First-principles data

Crystal	Method	Remark	Lowest-barrier direction's hop activation energy [eV]
Ge_1 on Cu(111)	r2SCAN+rVV10	this method missed its lab check on barriers	0.067
isolated Co_ad on Rh(111) (biaxial tension, ε = 3%)	r2SCAN+rVV10	not checked against measurements; the slab's magnetism may be an artefact	0.162